Calculated properties

RbSn2(PO4)3 in R-3, holes / HSE06 + spin-orbit coupling (remark: The holes are so heavy that they may hop rather than move in bands, which the calculation assumes) / highest power factor over relaxation time (300 K): 5.1 ×10¹⁰ W/(m K² s) / highest power factor over relaxation time (600 K): 5.7 ×10¹⁰ W/(m K² s) / highest power factor over relaxation time (900 K): 6.4 ×10¹⁰ W/(m K² s)
Y6TeO12 in R-3, C on the O site (CO), site 18f at 0.04 0.18 0.89, in the growth that favours it most / r2SCAN with HSE06 band edges / formation energy with Fermi level at valence band top (charge +3): -1.64 eV
Al0.867Co0.133P in F-43m, chemically disordered alloy / DFT-r2SCAN / mean sizes of spin moments in atomic spheres (Co): 1.24 μB
PtTeSe/palladium diselenide heterobilayer / r2SCAN+rVV10 / interface dipole: 0.127 eV
Fe4NiPd3 in C2/m / r2SCAN + spin-orbit coupling / magnetic anisotropy constant: 0.26 MJ/m³ / magnetic anisotropy energy: 0.034 meV per magnetic atom / magnetic anisotropy field: 0.42 T / magnetic hardness parameter: 0.37 / bound on the energy product: 374 kJ/m³
ZnP2O6 in Cc / DFT-r2SCAN / vibrational free energy (600 K): -8 meV/atom
Pn-3m Cu2O(110) on R-3m TlBiS2(10-14) / r2SCAN+rVV10 / work of separation: 1.22 J/m²
CrPd8Au2 in C2/m / DFT-r2SCAN / quadrupole coupling size (Au): 13.4 MHz / highest NQR line (Au): 7.06 MHz
Mg3HfPt4 in Pmma / DFT-r2SCAN / field gradient Vzz (Hf): -8.30 ×10²¹ V/m² / field gradient's asymmetry (Hf): 0.18 / quadrupole coupling size (Hf): 676 MHz / highest NQR line (Hf): 144 MHz
Ba3InB9O18 in P6_3/m, negative charge carriers (e⁻) / HSE06 + spin-orbit coupling / Seebeck coefficient at 900 K (doping 1e+21 per cm³): -34 μV/K
SrCa2PN in P4/mmm / HSE06 + spin-orbit coupling / undoped conductivity over relaxation time (a, 600 K): 1.9e-05 ×10¹⁸ per Ω m s / undoped conductivity over relaxation time (a, 900 K): 0.0018 ×10¹⁸ per Ω m s / undoped conductivity over relaxation time (c, 600 K): 7.5e-05 ×10¹⁸ per Ω m s / undoped conductivity over relaxation time (c, 900 K): 0.0059 ×10¹⁸ per Ω m s
Er2OBr3 in C2/m / r2SCAN+rVV10 shifted to the HSE06 gap / refractive index at 589 nm: 2.36
K3BP2 in C2/c / r2SCAN + spin-orbit coupling / undoped carriers of each sign (900 K): 8.2e+14 per cm³
Au(NO2)(NO3)4 in P2_1/c / r2SCAN+rVV10 / field gradient Vzz (Au): 6.96 ×10²¹ V/m² / field gradient's asymmetry (Au): 0.77 / quadrupole coupling size (Au): 92.1 MHz / highest NQR line (Au): 50.4 MHz
FeClF6 in P21 / r2SCAN + spin-orbit coupling / orbital moments (spins along b, Fe): 0.012 μB / orbital moments (spins along [1 0 0.70], Fe): 0.012 μB
Ta2OsB2 in P4/mnc / DFT-r2SCAN / quadrupole coupling size (Os): 144 MHz / highest NQR line (Os): 71.9 MHz / field gradient's asymmetry (B): 0.25
MgBe2S3 in Cc, Mg interstitial (Mg_i), in the growth that favours it most / r2SCAN with HSE06 band edges (remark: further charges may be stable) / formation energy with Fermi level in mid gap: 2.11 eV
monoclinic ZrO2, O interstitial (O_i), in the growth that favours it most / r2SCAN with HSE06 band edges / formation energy with Fermi level at valence band top (charge +2): 0.70 eV / formation energy with Fermi level at valence band top (charge 0): 2.56 eV
amorphous tin-germanium-tellurium (8 at.% Sn, 39 at.% Ge and 53 at.% Te) / r2SCAN with HSE06's shift (remark: a learned potential made the glass; this method failed a lab check: Tauc gap, between like materials) / theoretical Tauc gap: 0.366 eV
WCrNiIr in Pmmm / DFT-r2SCAN / quadrupole coupling size (Ir): 229 MHz / highest NQR line (Ir): 115 MHz
Na2HPO4·H2O in P-1, at 300 K / DFT-r2SCAN / four phonon percent of heat carrying phonons scattering: 14 / tunnelling percent of conductivity: 28
Mg6ZrO8 in Fm-3m, F on the O site (FO), site 24e at 0.24 0 0, in the growth that favours it most / r2SCAN with HSE06 band edges (remark: further charges may be stable; The perfect crystal gains by a distortion that a defect or a carrier set off in another calculation, so it is probably unstable at 0 K, and these numbers are for the undistorted form) / formation energy with Fermi level in mid gap: -0.56 eV
Ni4AuGa in C2/m / r2SCAN + spin-orbit coupling / orbital moments (spins along [403], Au): 0.015 μB
holmium gallium garnet (Ho3Ga5O12), at 300 K / DFT-r2SCAN / median free path (heat carriers): 160 nm / median speed (heat carriers): 3.3 km/s / median lifetime (heat carriers): 35 ps